{"compound": "wurtzite gallium nitride", "space_group": "P6₃mc", "system": "Mo substituting for Ga, charge +1, spin 1, about C3v symmetry, nucleus: Mo with 4 N at 1.97 to 2.02 Å, part of the defect and with the most spin", "method": "PBEsol on HSE06 geometries", "remark": "transition-metal guests' couplings missed their lab check; the orbital term is left out, and may be large", "isotropic ⁹⁵Mo hyperfine coupling a [MHz]": 46.5, "axial ⁹⁵Mo hyperfine coupling b (A∥ = a + 2b) [MHz]": -4.22}
{"compound": "alpha-alumina", "space_group": "R3̄c", "system": "interstitial Mo, charge +1, spin 1/2, about Ci symmetry, nucleus: Mo with 6 O at 2.12 to 2.14 Å and 2 Al at 2.26 Å, part of the defect and with the most spin", "method": "HSE06", "remark": "transition-metal guests' couplings missed their lab check; the orbital term is left out, and may be large", "isotropic ⁹⁵Mo hyperfine coupling a [MHz]": 101, "axial ⁹⁵Mo hyperfine coupling b (A∥ = a + 2b) [MHz]": -22.9}